DFT results

Ti5In2Sn (space group I4/mmm), (100) surface, 6.2 Å film by r²SCAN => average distance from each atom to its closest neighbor 2.873 Å, height difference between the highest and lowest nuclei in the film 4.498 Å, shortest interatomic distance 2.790 Å
W2NbS5Te (space group Cm), freestanding sheet, 2 layers thick by r2SCAN+D3(BJ) => average distance from each atom to its closest neighbor 2.445 Å, geometric thickness (center to center of the outermost atoms) 9.871 Å, mean layer spacing 6.339 Å
Ta4Mo, (001) film, about 8 Å thick ({100} on the underlying cubic axes), with Zr for the outermost Ta by GGA-PBEsol => average distance from each atom to its closest neighbor 2.832 Å, geometric thickness (center to center of the outermost atoms) 6.779 Å, nearest-neighbour distance from a substitution site to the rest of the slab 2.927 Å
Fe3PtNi2 intermetallic, (110) slab, ≈7-Å-thick layer with the outermost Fe substituted by Ru, indices in the ordered crystal's lattice basis by GGA-PBEsol => average distance from each atom to its closest neighbor 2.448 Å, geometric thickness (center to center of the outermost atoms) 5.715 Å, nearest-neighbour distance from a substitution site to the rest of the slab 2.460 Å
Hf5Zr2N2 (space group C2/m), (010) surface, 6.6 Å film by r²SCAN => average distance from each atom to its closest neighbor 2.208 Å, height difference between the highest and lowest nuclei in the film 4.803 Å, shortest interatomic distance 2.083 Å
uranium nickel phosphide UNi2P2 (space group I4/mmm), (100) surface plane, film thickness 3.7 Å by GGA-PBEsol => average distance from each atom to its closest neighbor 2.302 Å, height difference between the highest and lowest nuclei in the film 2.833 Å, shortest interatomic distance 2.166 Å
Sc5Al3 intermetallic (space group I4/mmm), (100) surface plane, film thickness 4.3 Å by r²SCAN => average distance from each atom to its closest neighbor 2.844 Å, height difference between the highest and lowest nuclei in the film 3.434 Å, shortest interatomic distance 2.760 Å
Sc2TiO5 (space group Cmcm), (001) surface, 10.0 Å film by HSE => average distance from each atom to its closest neighbor 1.913 Å, height difference between the highest and lowest nuclei in the film 8.063 Å, shortest interatomic distance 1.731 Å
titanium copper silicide Ti2Cu3Si (space group P63/mmc), (10-10) surface plane, film thickness 8.4 Å by GGA-PBEsol => average distance from each atom to its closest neighbor 2.482 Å, height difference between the highest and lowest nuclei in the film 7.040 Å, shortest interatomic distance 2.334 Å
Ta2Co3Sn, (10-10) film, about 13 Å thick (on the ordered crystal's own axes), with Ir for the outermost Co by GGA-PBEsol => average distance from each atom to its closest neighbor 2.445 Å, geometric thickness (center to center of the outermost atoms) 11.96 Å, nearest-neighbour distance from a substitution site to the rest of the slab 2.565 Å
cesium indium vanadium chloride CsInVCl6 (space group P312), (11-20) surface plane, film thickness 9.8 Å by r²SCAN (remark: not the ground state) => average distance from each atom to its closest neighbor 2.520 Å
Sn2Pb2S3Se(10-10) (space group R-3m), film thickness 6.0 Å by r²SCAN => average distance from each atom to its closest neighbor 2.663 Å, height difference between the highest and lowest nuclei in the film 6.796 Å, shortest interatomic distance 2.390 Å
wurtzite MgS(11-20) (space group P63mc), film thickness 14.1 Å by HSE => average distance from each atom to its closest neighbor 2.410 Å, height difference between the highest and lowest nuclei in the film 12.26 Å, shortest interatomic distance 2.354 Å
NbFeNiGa (space group I-4m2), (100) surface, 5.8 Å film by r²SCAN => average distance from each atom to its closest neighbor 2.465 Å, height difference between the highest and lowest nuclei in the film 4.112 Å, shortest interatomic distance 2.412 Å
Ti4Mo3 intermetallic (space group R-3m), (0001) surface plane, film thickness 12.8 Å by r²SCAN => average distance from each atom to its closest neighbor 2.626 Å, height difference between the highest and lowest nuclei in the film 11.30 Å, shortest interatomic distance 2.458 Å
Fe6CoPd5 intermetallic (space group Immm), (001) surface plane, film thickness 11.2 Å by GGA-PBEsol => average distance from each atom to its closest neighbor 2.512 Å, height difference between the highest and lowest nuclei in the film 9.441 Å, shortest interatomic distance 2.383 Å
niobium nickel boride NbNiB2 (space group Pnma), (001) surface plane, film thickness 4.1 Å by r²SCAN => average distance from each atom to its closest neighbor 1.929 Å, height difference between the highest and lowest nuclei in the film 2.717 Å, shortest interatomic distance 1.711 Å
Mg3RhPt2 intermetallic (space group P-3m1), (10-10) surface plane, film thickness 7.6 Å by r²SCAN => average distance from each atom to its closest neighbor 2.614 Å, height difference between the highest and lowest nuclei in the film 6.517 Å, shortest interatomic distance 2.527 Å
NbRuNiAl intermetallic (space group I-4m2), (100) surface plane, film thickness 4.0 Å by r²SCAN => average distance from each atom to its closest neighbor 2.417 Å, height difference between the highest and lowest nuclei in the film 2.162 Å, shortest interatomic distance 2.334 Å
ZnMg2SSe2(100) (space group Cmc21), film thickness 6.2 Å by HSE => average distance from each atom to its closest neighbor 2.448 Å, height difference between the highest and lowest nuclei in the film 4.260 Å, shortest interatomic distance 2.432 Å
LaScNi2Ga2 intermetallic (space group P-3m1), (10-10) surface plane, film thickness 7.4 Å by r²SCAN => average distance from each atom to its closest neighbor 2.524 Å, height difference between the highest and lowest nuclei in the film 5.513 Å, shortest interatomic distance 2.321 Å
CaSn2Te3 (space group Immm), (010) surface, 9.4 Å film by HSE => average distance from each atom to its closest neighbor 3.104 Å, height difference between the highest and lowest nuclei in the film 6.366 Å, shortest interatomic distance 3.027 Å
In6GaBi2 intermetallic (space group C2/m), (001) surface plane, film thickness 7.9 Å by r²SCAN => average distance from each atom to its closest neighbor 3.113 Å, height difference between the highest and lowest nuclei in the film 5.290 Å, shortest interatomic distance 3.067 Å
Pt2Zn4AlSi, (11-20) film, about 10 Å thick (on the ordered crystal's own axes), with Rh for the outermost Pt by GGA-PBEsol => average distance from each atom to its closest neighbor 2.470 Å, geometric thickness (center to center of the outermost atoms) 8.521 Å, nearest-neighbour distance from a substitution site to the rest of the slab 2.248 Å
sodium lanthanum chloride Na3LaCl6 (space group R-3), (10-10) surface plane, film thickness 8.1 Å by r²SCAN => average distance from each atom to its closest neighbor 2.726 Å, height difference between the highest and lowest nuclei in the film 6.888 Å, shortest interatomic distance 2.628 Å
Pb5STe4(11-20) (space group R-3m), film thickness 6.7 Å by HSE => average distance from each atom to its closest neighbor 2.965 Å, height difference between the highest and lowest nuclei in the film 4.662 Å, shortest interatomic distance 2.653 Å
strontium rhodium arsenide SrRh2As2 (space group P21/c), (001) surface plane, film thickness 16.7 Å by r²SCAN => average distance from each atom to its closest neighbor 2.543 Å, height difference between the highest and lowest nuclei in the film 15.51 Å, shortest interatomic distance 2.315 Å
CrPd3Au intermetallic (space group C2/c), (001) surface plane, film thickness 9.0 Å by GGA-PBEsol (remark: not the ground state) => average distance from each atom to its closest neighbor 2.696 Å, height difference between the highest and lowest nuclei in the film 6.942 Å, shortest interatomic distance 2.662 Å
yttrium indium tin bromide YInSnBr6 (space group P312), (11-20) surface plane, film thickness 14.8 Å by GGA-PBEsol => average distance from each atom to its closest neighbor 2.780 Å, height difference between the highest and lowest nuclei in the film 13.78 Å, shortest interatomic distance 2.664 Å
palladium phosphide Pd2P (space group Fm-3m), (110) surface plane, film thickness 10.0 Å by r²SCAN => average distance from each atom to its closest neighbor 2.412 Å, height difference between the highest and lowest nuclei in the film 7.912 Å, shortest interatomic distance 2.372 Å
SnGeTe2(100) (space group Fdd2), film thickness 6.5 Å by r²SCAN => average distance from each atom to its closest neighbor 2.787 Å, height difference between the highest and lowest nuclei in the film 4.176 Å, shortest interatomic distance 2.572 Å
lanthanum platinum arsenide La2PtAs2 (space group P63/mmc), (10-10) surface plane, film thickness 15.0 Å by r²SCAN => average distance from each atom to its closest neighbor 2.834 Å, height difference between the highest and lowest nuclei in the film 13.57 Å, shortest interatomic distance 2.415 Å